At the PBEsol with spin–orbit coupling level, HfI3 in P63/mcm shows a temperature coefficient of resistivity at 300 K of 0.34 % per K, an electrical resistivity at 77 K of 35 μΩ·cm, a resistivity of a 8 nm nanowire along the most favorable of the three axes at 300 K of 74 μΩ·cm, a current-weighted carrier mean free path ℓ (300 K) of 2.9 nm, a Drude lifetime τD at T = 300 K of 6.0 fs and a κe (Wiedemann–Franz, 300 K) of 4.7 W/m-K. According to r²SCAN, Ti3GeN in Cmcm has a temperature coefficient of resistivity at 300 K of 0.41 % per K, an electrical resistivity at 77 K of 2.6 μΩ·cm, a resistivity of a 8 nm nanowire along the most favorable of the three axes at 300 K of 23 μΩ·cm, a current-weighted carrier mean free path ℓ (300 K) of 5.7 nm, a Drude lifetime τD at T = 300 K of 15 fs and a κe (Wiedemann–Franz, 300 K) of 24 W/m-K. At the r²SCAN level, L21 Cu2ZrAl shows a temperature coefficient of resistivity at 300 K of 0.35 % per K, an electrical resistivity at 77 K of 3.1 μΩ·cm, a resistivity of a 8 nm nanowire along the most favorable of the three axes at 300 K of 27 μΩ·cm, a current-weighted carrier mean free path ℓ (300 K) of 7.5 nm, a Drude lifetime τD at T = 300 K of 9.7 fs and a κe (Wiedemann–Franz, 300 K) of 44 W/m-K. At the r²SCAN level, TiSi in Cmcm shows a temperature coefficient of resistivity at 300 K of 0.42 % per K, an electrical resistivity at 77 K of 1.3 μΩ·cm, a resistivity of a 8 nm nanowire along the most favorable of the three axes at 300 K of 37 μΩ·cm, a current-weighted carrier mean free path ℓ (300 K) of 15 nm, a Drude lifetime τD at T = 300 K of 31 fs and a κe (Wiedemann–Franz, 300 K) of 43 W/m-K. At the r²SCAN level, Sc3Cu4Si4 in Immm shows a temperature coefficient of resistivity at 300 K of 0.39 % per K, an electrical resistivity at 77 K of 1.9 μΩ·cm, a resistivity of a 8 nm nanowire along the most favorable of the three axes at 300 K of 32 μΩ·cm, a current-weighted carrier mean free path ℓ (300 K) of 18 nm, a Drude lifetime τD at T = 300 K of 29 fs and a κe (Wiedemann–Franz, 300 K) of 44 W/m-K. At the r²SCAN level, Nb2VC2 in C2/m shows a temperature coefficient of resistivity at 300 K of 0.43 % per K, an electrical resistivity at 77 K of 2.4 μΩ·cm, a resistivity of a 8 nm nanowire along the most favorable of the three axes at 300 K of 38 μΩ·cm, a current-weighted carrier mean free path ℓ (300 K) of 6.0 nm, a Drude lifetime τD at T = 300 K of 13 fs and a κe (Wiedemann–Franz, 300 K) of 28 W/m-K. According to r²SCAN, Sm3Rh2 in R-3 has a temperature coefficient of resistivity at 300 K of 0.34 % per K, an electrical resistivity at 77 K of 38 μΩ·cm, a resistivity of a 8 nm nanowire along the most favorable of the three axes at 300 K of 210 μΩ·cm, a current-weighted carrier mean free path ℓ (300 K) of 2.3 nm, a Drude lifetime τD at T = 300 K of 7.6 fs and a κe (Wiedemann–Franz, 300 K) of 4.3 W/m-K. According to r²SCAN, Y2Ga2Te in R-3m has a temperature coefficient of resistivity at 300 K of 0.36 % per K, an electrical resistivity at 77 K of 4.3 μΩ·cm, a resistivity of a 8 nm nanowire along the most favorable of the three axes at 300 K of 95 μΩ·cm, a current-weighted carrier mean free path ℓ (300 K) of 19 nm, a Drude lifetime τD at T = 300 K of 31 fs and a κe (Wiedemann–Franz, 300 K) of 26 W/m-K.